Simulation summary

When thermal ALD of NiSi on Ni/Si-terminated NiSi(010) (axes b < a < c) from Ni(EtCp)2, then SiCl4, then H2 (doses: 10 Pa for 2 s then 100 Pa for 10 s then 100 Pa for 10 s, with 5 s purges) is calculated with a mean-field microkinetic model on r²SCAN+rVV10//rev-vdW-DF2 (worse than guessing on published processes) (remark: this model missed its lab check; growth from the precursor alone may be false; the model has no sink for the precursor's carbon, so any that stays limits growth; no growth of NiSi; that may be false, as this functional puts deposition too far uphill), the net Ni atom uptake per ALD cycle at 100 °C is 0.00 atoms/nm² and the net Si atom uptake per ALD cycle at 100 °C is 0.00 atoms/nm².